Al₃BS₆ in No. 173, anion: S
functional: r2SCAN meta-GGA
reaction energy for hydrolysis to H₂S: -1.32 eV per H₂O